Computed values

- ZrO2:Sc (Pca2₁, 6.25% cation-site substitution, 1.56% of O sites vacant for charge balance), (001) film, -2% biaxial strain, Zr30Sc2O63 SQS cell, homogeneous polarization switching via the tetragonal phase: r²SCAN+rVV10 (remark: this method missed its lab check; real films switch at far lower fields) intrinsic coercive field from the maximum slope of the switching path, forward 8.4 MV/cm, intrinsic coercive field from the maximum slope of the switching path, backward 8.0 MV/cm
- polar orthorhombic ZrO2 (space group Pca2_1) with 6.25% of the cations replaced by Al and 3.12% of the anions replaced by F, zero pressure, single Zr30Al2O62F2 SQS realization, uniform (no nucleation or domain walls) switching through the tetragonal phase: r²SCAN+rVV10 (remark: this method missed its lab check; real films switch at far lower fields) intrinsic coercive field from the maximum slope of the switching path, forward 9.6 MV/cm, intrinsic coercive field from the maximum slope of the switching path, backward 6.4 MV/cm
- La-doped polar orthorhombic ZrO2 (Pca2₁) with La on 6.25% of cation sites, compensating vacancies on 1.56% of O sites, and the dopants filling adjacent cation planes normal to b in turn, Zr30La2O63 cell at zero stress, coherent polarization reversal along the Pbcm pathway, O ions moving across the cation planes: LDA (remark: the same calculation in r2SCAN+rVV10 missed its lab check; real films switch at far lower fields) intrinsic coercive field from the maximum slope of the switching path, forward 16.0 MV/cm, intrinsic coercive field from the maximum slope of the switching path, backward 16.1 MV/cm
- Hf0.5Zr0.5O2:In (Pca2₁, 12.5% cation-site substitution, 3.12% of O sites vacant for charge balance), no applied stress, Hf14Zr14In4O62 quasirandom supercell (one configuration), homogeneous reversal via polar-spacer layer interchange: PBEsol (remark: the same calculation in r2SCAN+rVV10 missed its lab check; real films switch at far lower fields) intrinsic coercive field from the maximum slope of the switching path, forward 6.2 MV/cm, intrinsic coercive field from the maximum slope of the switching path, backward 4.4 MV/cm